Calculated properties

zinc-blende aluminum antimonide, oxygen interstitial (O_i), neutral, defect concentration 1 × 10²⁰ cm⁻³
functional: PBEsol (partly with r²SCAN force constants) + T-matrix and Boltzmann transport
remark: the same calculation in r2SCAN missed its lab check; from a small supercell, whose images affect the defect strongly; rough, as an atom is too loosely held to be harmonic
lattice thermal conductivity at 300 K with defect scattering from force-constant changes only (defect mass neglected): 22.4 W/m·K

tetragonal germania, nickel dopant on a germanium site (Ni_Ge), spin magnetic moments of 1 and 2 μB in charge states -1 and -2, respectively
functional: HISS
remark: such values missed their lab check
E_rel (q = -1, from the q = -2 geometry): 1.16 eV
dimensionless Huang–Rhys coupling constant S for the defect relaxing in charge state -1 from its charge -2 geometry: 15
effective harmonic phonon energy of the q = -1 potential energy curve in the -1/-2 configuration coordinate diagram: 70 meV
E_rel (q = -2, from the q = -1 geometry): 1.23 eV
dimensionless Huang–Rhys coupling constant S for the defect relaxing in charge state -2 from its charge -1 geometry: 17
effective harmonic phonon energy of the q = -2 potential energy curve in the -1/-2 configuration coordinate diagram: 68 meV